Calculated properties

wurtzite GaN in P63mc, Li on Ga's site, neutral, 2 unpaired electrons, 1e20 defects/cm³, averaged over directions; PBEsol (partly with r2SCAN force constants) + T-matrix and Boltzmann transport (remark: the same calculation in r2SCAN missed its lab check; leaves out scattering by the defect's spin or reorientation; the change in the bonds probably reaches beyond the atoms calculated; from a small supercell, whose images affect the defect strongly; sensitive to a small gap between the defect's levels); reduction in lattice thermal conductivity at 300 K: 59 %; excess thermal resistivity at 300 K: 6.4 m K/kW